Simulation summary

Task: estimate the DFT (r2SCAN) result for Ir5Bi intermetallic (P4/nmm).
Answer: formation enthalpy 0.31 eV/atom

Q: What does DFT (r2SCAN) give for Mg2AlNbO6 (Pna21)?
A: The modulus of rigidity (G) is 86 GPa and the Young's modulus is 218 GPa.

Task: estimate the DFT (r2SCAN) result for Th3P4-type Sm3S4(111) surface.
Answer: surface energy per unit area 0.72 J/m²

Q: What does DFT (r2SCAN) give for the magnesium manganese germanide MgMn4Ge3 (P4/nmm) (remark: the magnetic order is undecided)?
A: The largest site-resolved magnetic moment is 4.00 Bohr magnetons, the magnetic polarization J is 0.18 T, the absolute value of the spin polarization at EF is 4 % and the E(lowest non-FM order) − E(FM) is -55 meV per magnetic atom.

Q: What does r2SCAN+U+rVV10 give for the chromium titanium fluoride CrTiF8 (P-1) (remark: the magnetic order is undecided)?
A: The largest site-resolved magnetic moment is 1.56 Bohr magnetons, the magnetic polarization J is 0.06 T and the E(lowest non-FM order) − E(FM) is -2 meV per magnetic atom.

Q: What does DFT (r2SCAN) give for Ce3Pr (Pm-3m)?
A: The V/N is 32.5 Å^3/atom.

Task: estimate the r2SCAN+U result for Zn2FeScO5 (P-3m1).
Answer: net magnetization 0.00 μB per atom

Q: What does r2SCAN+rVV10 give for ScNiZn3Bi4 (P3)?
A: The calculated density is 9.03 g/cc, the formation energy with respect to competing phases is 82 meV per atom, the cohesion energy is 2.91 eV/atom and the Fermi-level density of states is 0.21 per eV per atom.

Task: estimate the hybrid DFT (HSE06) result for Sc2Be2C2S (P63/mmc).
Answer: computed direct band gap 2.29 eV

Task: estimate the r2SCAN+rVV10 result for NaAlVO4F (C2/c).
Answer: V/N 11.3 Å^3/atom

Task: estimate the DFT (r2SCAN) result for Sr4O2(SO4)S (P1).
Answer: formation enthalpy -2.53 eV/atom

Task: estimate the r2SCAN+U+rVV10 result for Cu9Si12CO32F6 (P-1).
Answer: K0 61 GPa